DFT results

harmonic transition-state theory on r2SCAN+rVV10//rev-vdW-DF2 run on the reaction MoH2Cp2* → MoH2(cyclo[CCHCHCHCH])(Cp)* + H* on Mo(321) precovered with 1.8 (Cp) per nm², 1.67 nm² cell (remark: the same calculation in rev-vdW-DF2 missed its lab check on clean surfaces' barriers; an adsorbate's ring lies on the surface, and has nearly left its metal; an adsorbed state may be short-lived; it may split as it lands; may be too fast, as any rise to the separated fragments isn't counted) finished: log10 of the forward rate coefficient in s⁻¹ at 200 °C = 7.3, log10 of the forward rate coefficient in s⁻¹ at 300 °C = 8.2, log10 of the forward rate coefficient in s⁻¹ at 400 °C = 8.8
r2SCAN+rVV10 run on atomic N adsorbed on diamond(111), with one H on each top C atom, surface coverage 1.14 /nm² (remark: at best metastable, as a reacted form is lower in r2SCAN+rVV10) finished: minimum nonbonded N(ads)···H(surf) distance = 2.62 angstrom